DFT results

carbon [Fd-3m], substitutional boron, charge -1, atom: C with 3 C at 1.53 Å and 1 B at 1.58 Å, 1.6 Å from the defect
functional: r2SCAN ΔSCF
remark: such values missed their lab check
C 1s core-level binding energy shift from the defect-free crystal: -2.21 eV
C 1s BE shift due to initial-state effects, relative to the perfect lattice: -2.29 eV
final-state term of the C 1s CLS (referenced to the defect-free bulk): 0.08 eV

coincidence interface of tetragonal MoSi2(110) with N-terminated TiN(111), 4:9 heterointerface supercell, azimuthal angle 0.1°, misfit strain of 0.9% and 0.6% accommodated in TiN
functional: DFT (r2SCAN)
remark: this method missed its lab check; an idealized interface; a lower structure may exist
work of adhesion: 2.27 J m-2
work of separation along the original interface plane, each face keeping its interfacial atoms: 3.15 J m-2

an adlayer of Me-amd on Si-terminated MnP-type RhSi(011) (axes b < a < c), 1.58 nm² cell, Me-amd: N,N'-dimethylacetamidinate
functional: rev-vdW-DF2
remark: not checked against measurements; a forced packing, past saturation
mean formation energy per adsorbate at 5.1 per nm², referenced to CH$_4$(g), NH$_3$(g) and H$_2$(g): 4.10 eV

COH adsorbed on the (131) surface of C54-phase TiSi$_2$ with mixed Si/Ti termination (lattice parameters a < b < c)
functional: RPBE//rev-vdW-DF2
remark: the same calculation in rev-vdW-DF2 missed its lab check
ΔE$_f$ (vs. CH$_4$(g), H$_2$O(g), H$_2$(g)): 2.23 eV

gas-phase reaction MoOF4 + Si(NH2)(OSiH3)3 → Mo(NHSi(OSiH3)3)(OH)F4, second reactant: a molecular model of an amino group on oxide; surface modeled: silicon oxynitride
functional: PBE0-D3(BJ)//ωB97X-D3(BJ)
remark: not checked against measurements
Δ‡H at 298 K (singlet PES, referenced to separated reactants): 126.0 kJ mol⁻¹

beta-gallium oxide [C2/m], cobalt-for-gallium substitution, charge +1, spin 1/2, on the Ga site with 6 O at a mean 2.00 Å, about Cs symmetry, nucleus: O with 1 Co at 1.84 Å and 2 Ga at 1.88 Å, 1.84 Å from the atom with the most spin
functional: hybrid DFT (HSE06)
p-orbital spin population in the atom's PAW sphere: 0.053 electrons

(Ca, Ti)-codoped w-GaN with Ca on 12.5% and Ti on 12.5% of cation sites, σ = 0, single SQS configuration, Ga$_{36}$Ca$_6$Ti$_6$N$_{48}$
functional: r2SCAN+rVV10
mean Z* of Ga normal to the c axis: 2.73 e
mean transverse (Born) effective charge Z*$_T$ of Ga for displacement and polarization along c: 2.83 e
mean Z* of Ti normal to the c axis: 3.46 e
mean transverse (Born) effective charge Z*$_T$ of Ti for displacement and polarization along c: 3.74 e
mean Z* of Ca normal to the c axis: 2.19 e
mean transverse (Born) effective charge Z*$_T$ of Ca for displacement and polarization along c: 2.32 e

alpha-quartz SiO2 [P3221], Mg on Si's site, charge -1, spin 1/2, about C1 symmetry, nucleus: Si with 4 O at 1.57 to 1.64 Å, 3.99 Å from the atom with the most spin
functional: DD-PBE0 on HSE06 geometries
remark: HSE06, which gave the structure, may spread the hole too far; the isotropic part lacks core polarization
isotropic HFCC of ²⁹Si: 1.65 MHz
anisotropic ²⁹Si hyperfine constant b (A∥ = a + 2b): -0.50 MHz